DFT results

Crystal & Space group & System & Method & Lowest Γ-point phonon frequency excluding acoustic modes (imaginary reported as negative) [cm-1] \\
\hline
Zr6FeMg5 & Immm & - & PET-OMat-S (machine-learned potential) & 25.57 \\
kesterite ZnCu2GeSe4 & - & - & PET-OMat-S (machine-learned potential) & 60.31 \\
ThBi & R-3m & uniaxial [0001] strain of +2% & DFT-PBEsol & 44.96 \\
KMgIrCl6 & P312 & - & PET-MAD-S 1.6 (machine-learned potential) & 78.40 \\
PtCuAl2 & Cmme & - & PET-OMat-S (machine-learned potential) & 65.38 \\
Ag2AlH5 & P4/mmm & - & SevenNet-l3i5 (machine-learned potential) & -814.3 \\
PdZnIn4 & P4/mmm & - & PET-OMat-S (machine-learned potential) & 64.47 \\
Al4BiAs2 & P1 & - & PET-OMat-S (machine-learned potential) & 29.84 \\
GaSbO4 & P1 & - & PET-MAD-S 1.6+D3(BJ) (machine-learned potential) & 61.19 \\
WRh2 & I4/mmm & - & hybrid DFT (HSE06) & 138.5 \\
Sc2InSe & R3m & - & PET-OMAD-S (machine-learned potential) & 82.08 \\
SrAl2SnO6 & P4/mmm & - & rigid-ion Morse (force field) & -139.7 \\
AlBiSe & Pnma & - & PET-OMat-S (machine-learned potential) & 24.36 \\
Zn3SeTe2 & I-4m2 & - & DFT (r2SCAN) & 54.92 \\
SnMg7S6Se2 & P3m1 & - & PET-MAD-S 1.6 (machine-learned potential) & -35.92 \\
FePdAl2 & P4/mmm & lattice parameters set to FeNiAl2 values & EAM (force field) & 145.8 \\